Calculated properties

Within rMS-RPBEl, an ultrathin sheet of ordered PbSe0.5Te0.5 is found to have a hole mass (harmonic mean over directions) of 0.133 m_e.

DyPtPb (space group F-43m, #216) was studied in GGA-PBEsol (remark: not the ground state), where its density equals 12.68 g/cm³, its mean distance to the nearest neighbour equals 2.886 Å, its lattice constant a equals 6.664 Å and its mean distance from the Pt site to its 8 nearest neighbours equals 2.886 Å.

Within r2SCAN meta-GGA, GaSb (-2.4% (001) biaxial strain, out-of-plane dimension fixed) is found to have a lowest optical phonon at the zone centre (negative if imaginary) of 237.9 cm⁻¹.

Within GGA-PBEsol, BaNbB4 (space group P6/mmm, #191) is found to have an elastic constant C33 of 323.9 GPa, an elastic constant C44 of 133.6 GPa, a Poisson's ratio (Hill average) of 0.151, a longitudinal speed of sound in a polycrystal of 7.633 km/s, a transverse speed of sound in a polycrystal of 4.893 km/s and an elastic Debye temperature of 706.9 K.

Within GGA-PBEsol, NaGeP (space group P63mc) is found to have an electron effective mass of 0.26 electron masses.

Within GGA-PBEsol, V2AlC MAX phase (-2.4% (11-20) biaxial strain, out-of-plane dimension fixed) is found to have a density of states within about 0.2 eV of the Fermi level of 0.517 states/eV per atom, an energy relative to the unstrained cell of 20.34 meV/atom and a mean in-plane stress, positive in tension of -12.06 GPa.

Zr3TaCr8 (space group R3m, #160) was studied in SevenNet-0 (machine-learned potential), where its shear modulus (Hill average) equals 24.50 GPa, its Young's modulus (Hill average) equals 70.55 GPa, its elastic constant C11 equals 226.6 GPa, its elastic constant C12 equals 179.6 GPa, its elastic constant C13 equals 178.3 GPa and its elastic constant C33 equals 231.1 GPa.

K2BaPtO4 (space group I-4m2) was studied in GGA-PBEsol, where its volume equals 17.0 Å³ per atom.

Within GGA-PBEsol, BaSrHgGe (space group F-43m) is found to have a density of states within about 0.4 eV of the Fermi level of 0.238 states/eV per atom.

Within TPSS, Mg2SnCdSe4 (space group C2/m) is found to have a calculated smallest direct gap of 1.629 eV.

Within rVV10, C3H3BrN2O3 (space group P21/m, #11) (remark: without LO-TO splitting) is found to have a highest zone-center phonon of 3113 cm⁻¹.

Within r²SCAN+D3(BJ)-ATM+SOC, Y2TiCu6 (space group P6/mmm) (remark: doubtful) is found to have a density of states within about 0.2 eV of the Fermi level of 0.844 states/eV per atom.